Simulation summary

Compound	Space group	System	Method	Remark	Surface energy γ [J m-2]
rhombohedral IrNiSi4	R-3m	(11-20) surface, 3.9 Å film	SevenNet-l3i5 (machine-learned potential)	-	1.21
tetragonal K2SCl4Br2	I4/m	(101) surface, 5.7 Å film	DFT-r2SCAN	-	0.09
rhombohedral SrCaRhGa	R3m	(11-20) surface, 8.5 Å film	PET-OMAD-S (machine-learned potential)	-	0.69
tetragonal Y2ScGe2	P4/mbm	(100) surface, 14.5 Å film	DFT-PBEsol	-	1.62
rhombohedral RbPdF6	R-3m	(11-20) surface, 11.6 Å film	DFT-r2SCAN	-	0.12
Mg3Sc4Al	P4/mmm	(110) surface, 9.9 Å film	vdW-DF2	doubtful: it includes the strain energy of another functional's geometry	1.01
orthorhombic YNbN2O	Pmc21	(010) surface, 12.3 Å film	r2SCAN+D3(BJ)	-	1.19
TaIrRh	P63/mmc	(10-10) surface, 11.4 Å film	vdW-DF2	doubtful: it includes the strain energy of another functional's geometry	1.85
trigonal Cs3Bi2Cl9	P321	(0001) surface, 9.4 Å film	MS0	doubtful: it includes the strain energy of another functional's geometry	0.06
Sr2CuO2ClBr	I4mm	(100) surface, 9.8 Å film	DFT-PBEsol	-	0.91
monoclinic TiTaO4	P2/c	(001) surface, 10.0 Å film	optB88-vdW	-	1.61
cubic LaYAgAl	F-43m	(110) surface, 10.4 Å film	r2SCAN+rVV10	doubtful: it includes the strain energy of another functional's geometry	1.10
orthorhombic Bi2Se2Te	Immm	(010) surface, 8.7 Å film	r2SCAN+rVV10	-	0.35
orthorhombic PdAg3	Pmmn	(100) surface, 11.6 Å film	optB86b-vdW	doubtful: it includes the strain energy of another functional's geometry	1.22
rhombohedral LaAg2Zn	R-3m	(11-20) surface, 11.4 Å film	PET-OMAD-S (machine-learned potential)	-	0.89
orthorhombic AgCu6	Immm	(010) surface, 7.0 Å film	DFT-PBEsol	-	1.69
monoclinic Pb2CdSeTe2	C2/m	(110) surface, 4.2 Å film	TM	doubtful: it includes the strain energy of another functional's geometry	0.33
cubic ScIrCoGa	F-43m	(110) surface, 10.7 Å film	DFT-HSE06	doubtful: it includes the strain energy of another functional's geometry	1.15
monoclinic Al2V2O7	C2/c	(001) surface, 4.8 Å film	DFT-r2SCAN	-	1.48
monoclinic Sr4RhAg	C2/c	(110) surface, 14.3 Å film	r2SCAN+D3(BJ)-ATM	-	0.54
wurtzite BP	-	(10-10) surface, 16.5 Å film	PET-MAD-S 1.6 (machine-learned potential)	-	1.70
WPtAu	P4/nmm	(101) surface, 8.1 Å film	DFT-HSE06	doubtful: it includes the strain energy of another functional's geometry	2.01
Ni4Cu3Zn	I4/mmm	(100) surface, 9.9 Å film	r2SCAN+rVV10	-	2.32
D019 Ti3Sn	P63/mmc	(0001) surface, 4.7 Å film	DFT-r2SCAN	-	1.65
CsLi2BiBr6	R-3	(11-20) surface, 10.4 Å film	DFT (LDA)	doubtful: it includes the strain energy of another functional's geometry	0.24
tetragonal PdTl2Br2Cl4	I4/mmm	(100) surface, 6.9 Å film	DFT-PBEsol	-	0.09
monoclinic Sc2Zr2N3	C2/m	(001) surface, 16.3 Å film	DFT-PBEsol	-	2.16
orthorhombic CsRbPdSe2	Imm2	(100) surface, 3.8 Å film	r2SCAN+SOC	doubtful: it includes the strain energy of another functional's geometry	0.49
cubic DyCd	Pm-3m	(110) surface, 5.3 Å film	MACE-MPA-0 (machine-learned potential)	-	0.84
tetragonal TiMoN	I41md	(110) surface, 7.4 Å film	DFT (LDA)	doubtful: it includes the strain energy of another functional's geometry	3.08
orthorhombic CrSbS3	Pnma	(001) surface, 6.3 Å film	DFT-HSE06	-	0.10
hexagonal Ti4GaSn	P-6m2	(11-20) surface, 4.6 Å film	DFT-r2SCAN	-	1.59